Computed values

With r2SCAN+rVV10, we obtain for a surface Al atom (bonded to 2 F and 2 O; 1.0 Å below the surface's top heavy atom) of am-Al2O3 with a surface F concentration of 7.2 at./nm² (remark: one small patch, and a learned potential made the glass; the surface is metastable, as it has a lower form) a shortest bond length Al-F of 1.65 Å, a longest bond length Al-F of 1.72 Å, a shortest bond length Al-O of 1.79 Å and a longest bond length Al-O of 1.82 Å.